Computed values

r2SCAN gives Cd3Ga2Te6 (C2) a cell volume per atom of 34 Å3/atom.